Calculated properties

According to r²SCAN, Al3NbTi4 [P4/mmm] has a mean Bader basin volume (Ti) of 12.7 Å³, a mean Bader basin volume (Nb) of 21.7 Å³ and a mean Bader basin volume (Al) of 19.5 Å³.
According to r2SCAN+rVV10, PS2ScSe2 [P-1] has a mean Bader basin volume (Sc) of 10.8 Å³, a mean Bader basin volume (P) of 12.1 Å³, a mean Bader basin volume (Se) of 31.2 Å³ and a mean Bader basin volume (S) of 29.4 Å³.
At the r²SCAN level, Fe3Si2Sr [P63/mmc] shows a mean Bader basin volume (Sr) of 19.6 Å³, a mean Bader basin volume (Fe) of 13.8 Å³ and a mean Bader basin volume (Si) of 20.0 Å³.
According to r²SCAN, AgTi2 [Cmcm] has a mean Bader basin volume (Ti) of 15.1 Å³ and a mean Bader basin volume (Ag) of 21.3 Å³.
At the r2SCAN+rVV10 level, BaMgSnS4 [Fdd2] shows a mean Bader basin volume (Ba) of 26.9 Å³, a mean Bader basin volume (Mg) of 6.5 Å³, a mean Bader basin volume (Sn) of 18.0 Å³ and a mean Bader basin volume (S) of 34.2 Å³.
At the r2SCAN+rVV10 level, Cl12Rh2Tl5 [C2/m] shows a mean Bader basin volume (Tl) of 26.8 Å³, a mean Bader basin volume (Rh) of 13.9 Å³ and a mean Bader basin volume (Cl) of 26.6 Å³.
At the r²SCAN level, Ta3Mn2Ru [P4/mmm] shows a mean Bader basin volume (Ta) of 14.2 Å³, a mean Bader basin volume (Mn) of 13.6 Å³ and a mean Bader basin volume (Ru) of 18.0 Å³.
At the r²SCAN level, Ag2BiZn [P4/mmm] shows a mean Bader basin volume (Ag) of 19.7 Å³, a mean Bader basin volume (Zn) of 14.0 Å³ and a mean Bader basin volume (Bi) of 27.2 Å³.